Simulation summary

| Formula | System | Method | Remark | net growth per cycle (GPC) of Mo at 400 °C [atoms/nm²] |
|---|---|---|---|---|
| ABC-type thermal ALD of Mo on Mo(321) (A = Mo(CO)₆, B = O₂, C = H₂) | doses: 10 Pa for 2 s then 100 Pa for 10 s then 100 Pa for 10 s, with 5 s purges | a mean-field microkinetic model on RPBE//rev-vdW-DF2 (worse than guessing on published processes) | this model missed its lab check; every site acts as a step edge in the model; the model has no sink for the precursor's carbon, so any that stays limits growth; saturation is unsure, as dense layers rebuild the surface; unlimited, CVD-like growth from an endless supply of gas, with solid Mo2C favoured | 15000 |